DFT results

Task: estimate the r2SCAN with HSE06 band edges result for Sn vacancy in BaGaSnH in P3m1.
Answer: unpaired electrons (charge +1) 1, unpaired electrons (charge -1) 1 and unpaired electrons (charge -2) 0.00

Task: estimate the r2SCAN+rVV10 with HSE06 band edges result for Mg vacancy in Mg2HgCdSe4 in I-42m (in the growth that favours it most) (remark: further charges may be stable).
Answer: formation energy with Fermi level at valence band top (charge +4) 1.43 eV, formation energy with Fermi level at valence band top (charge +3) 1.14 eV, formation energy with Fermi level at valence band top (charge +2) 1.13 eV, formation energy with Fermi level at valence band top (charge 0) 2.19 eV, formation energy with Fermi level at valence band top (charge -1) 2.74 eV and formation energy with Fermi level at valence band top (charge -2) 3.89 eV

Q: What does HSE06 hybrid DFT give for La on Ca's site in CaF2 in Fm-3m?
A: The net spin moment (charge +1) is 0 μB and the net spin moment (charge 0) is 1 μB.

Task: estimate the r2SCAN+U result for the (001) tetragonal Mo2O6W surface in P4_2/mnm (Mo termination above 2 O).
Answer: empty surface states below conduction bottom 0.28 eV and tensile surface stress averaged over directions -0.3 N/m

Q: What does r2SCAN with HSE06 band edges give for a vacancy on the Cu sublattice in orthorhombic Cu2GeSe4Sr in Ama2?
A: The transition level above valence band (0/-1) is 0.09 eV and the transition level below conduction band (0/-1) is 1.61 eV.

Task: estimate the HSE06 hybrid DFT result for the (21-30) stillwellite-type barium borophosphate surface (O (out of BO2) termination above BaPO2 (out of Ba2BP2O2), O, a half layer of O, BaP, BO (out of BO2), O, 2 O (out of 3 O), O, BO2, BaBPO2 (out of Ba2BP2O2), O, a half layer of O and BaP, from the bulk band edges).
Answer: electron affinity 0.52 eV

Task: estimate the r2SCAN with HSE06 band edges result for Li substituting for Zn in tetragonal As4BeGe2Zn in I-42m (Δμ at the growth limit of lowest defect ΔHf).
Answer: formation energy with Fermi level in mid gap 0.75 eV

Q: What does r2SCAN with HSE06 band edges give for Sb substituting for Ge in orthorhombic silver metagermanate in P2_12_12_1?
A: The unpaired electrons (charge +1) is 0.00 and the unpaired electrons (charge 0) is 1.

Task: estimate the r2SCAN with HSE06 band edges result for a vacancy on the Ga sublattice in zinc-blende gallium mononitride in F-43m.
Answer: transition level above valence band (0/-1) 1.48 eV, transition level below conduction band (0/-1) 1.53 eV, transition level above valence band (-2/-3) 2.77 eV and transition level below conduction band (-2/-3) 0.23 eV

Task: estimate the r2SCAN with HSE06 band edges result for V on Hf's site in HfV2O7 in Pa-3.
Answer: emission width at 300 K (hole capture at charge 0) 0.61 eV

Task: estimate the r2SCAN meta-GGA result for a hole trapped by its own lattice distortion in rhombohedral B6Ba7O18Zr in R-3.
Answer: trapping energy 0.95 eV, level above valence band 2.29 eV and distortion energy 1.34 eV

Task: estimate the r2SCAN with HSE06 band edges result for C substituting for O in rhombohedral ErKO2 in R-3m (remark: further charges may be stable; 4f levels left out).
Answer: transition level above valence band (+4/0) 2.12 eV, transition level below conduction band (+4/0) 3.52 eV, transition level above valence band (0/-1) 3.52 eV, transition level below conduction band (0/-1) 2.12 eV, transition level above valence band (-1/-2) 4.32 eV and transition level below conduction band (-1/-2) 1.32 eV

Task: estimate the HSE06 hybrid DFT result for Cr substituting for Ga in monoclinic Al2As3Ga in Cc.
Answer: transition level above valence band (+1/0) 0.13 eV, transition level below conduction band (+1/0) 1.94 eV, transition level above valence band (0/-1) 0.92 eV, transition level below conduction band (0/-1) 1.16 eV, transition level above valence band (-1/-2) 1.95 eV and transition level below conduction band (-1/-2) 0.13 eV

Q: What does HSE06 hybrid DFT give for a Cl interstitial defect in anatase titanium(IV) oxide in I4_1/amd?
A: The transition level above valence band (+3/+1) is 1.91 eV, the transition level below conduction band (+3/+1) is 1.76 eV, the transition level above valence band (+1/-1) is 2.41 eV and the transition level below conduction band (+1/-1) is 1.25 eV.

Task: estimate the r2SCAN+U result for the (0001) rhombohedral F6MnNi surface in R-3 (a half layer of Ni termination above 3 F, from the bulk band edges).
Answer: electron affinity 7.74 eV

Task: estimate the r2SCAN meta-GGA result for the (310) monoclinic TaW surface in C2/m (TaW termination above TaW).
Answer: work function 4.81 eV

Task: estimate the r2SCAN with HSE06 band edges result for interstitial O in Bi2O2(SO4) in C2/c.
Answer: transition level above valence band (+2/+1) 0.46 eV, transition level below conduction band (+2/+1) 3.58 eV, transition level above valence band (+1/0) 0.58 eV, transition level below conduction band (+1/0) 3.46 eV, transition level above valence band (0/-2) 1.77 eV and transition level below conduction band (0/-2) 2.26 eV

Q: What does r2SCAN meta-GGA give for the (111) surface of antiperovskite Mn3SnN in Pm-3m (ending in half a plane of N over Mn3Sn)?
A: The work function is 4.58 eV.

Task: estimate the r2SCAN meta-GGA result for the (100) cubic AlPtSi surface in F-43m (Pt termination above AlSi).
Answer: work function 4.50 eV

Task: estimate the r2SCAN with HSE06 band edges result for N substituting for O in cubic pyrochlore yttrium digermanate (Wyckoff site 48f, x = 0.42, y = 0.12, z = 0.12, optimal growth conditions for forming this defect) (remark: further charges may be stable).
Answer: formation energy with Fermi level in mid gap 2.74 eV

Task: estimate the r2SCAN meta-GGA result for the (101) orthorhombic CoFe3 surface in Immm (Co termination above Fe and, on the other side, Fe termination above Fe and Fe).
Answer: mean surface energy 2.83 J/m² and mean tensile surface stress averaged over directions 3.0 N/m

Q: What does HSE06 hybrid DFT give for a chemically disordered alloy of AlSb0.067N0.933 in P6_3mc?
A: The calculated band gap with spin-orbit coupling is 2.04 eV.

Q: What does HSE06 hybrid DFT give for F substituting for O in triclinic Ca2O8Se3 in P-1 (Wyckoff position 2i (0.25, 0.07, 0.96))?
A: The transition level above valence band (+1/0) is 2.67 eV, the transition level below conduction band (+1/0) is 2.26 eV, the transition level above valence band (0/-1) is 2.83 eV and the transition level below conduction band (0/-1) is 2.09 eV.

Task: estimate the r2SCAN with HSE06 band edges result for a Cu antisite on the Sn site in stannite copper cadmium tin selenide in I-42m (Δμ at the growth limit of lowest defect ΔHf) (remark: further charges may be stable).
Answer: formation energy with Fermi level at valence band top (charge -1) 1.56 eV and formation energy with Fermi level at valence band top (charge -2) 2.47 eV

Task: estimate the r2SCAN with HSE06 band edges result for Zn substituting for Cu in stannite copper magnesium tin sulfide (Δμ at the growth limit of lowest defect ΔHf) (remark: further charges may be stable).
Answer: formation energy with Fermi level in mid gap 0.39 eV

Q: What does HSE06 hybrid DFT give for a vacancy on the Se sublattice in tetragonal AgIn2PSe2 in I-4m2?
A: The transition level above valence band (+2/0) is 0.27 eV and the transition level below conduction band (+2/0) is 0.59 eV.

Task: estimate the r2SCAN with HSE06 band edges result for a vacancy on the Cu sublattice in chalcopyrite copper indium selenide in I-42d (Δμ at the growth limit of lowest defect ΔHf).
Answer: formation energy with Fermi level at valence band top (charge 0) 0.43 eV and formation energy with Fermi level at valence band top (charge -1) 0.47 eV

Task: estimate the HSE06 hybrid DFT result for Zr-vacancy-assisted migration of Zr-site Y in monoclinic zirconium oxide (q=-5) (remark: The guest and the vacancy have formal charges of one sign, so they may repel, and be kept together only by the definition).
Answer: migration barrier (along [0 0 1]) 2.46 eV and top of the highest hop in which the guest moves 2.44 eV

Q: What does r2SCAN meta-GGA give for the (101) monoclinic CsNbO8P2 surface in C2/m (O termination above O and 2 O)?
A: The outer atoms move out from slab middle (O) is -0.27 Å.

Q: What does r2SCAN meta-GGA give for the (110) surface of NaNpO2(CO3) in Pmn21 (ending in Na over O)?
A: The surface energy is 0.59 J/m2.

Task: estimate the r2SCAN meta-GGA result for the (11-1) monoclinic MgH4C4O6 surface in C2/c (MgH termination above 2 O, from the bulk band edges).
Answer: ionization energy 6.87 eV

Task: estimate the r2SCAN+U result for the (100) surface of Na5MnO4 in Pmn21 (ending in NaMnO2 over Na, from the bulk band edges).
Answer: electron affinity 2.03 eV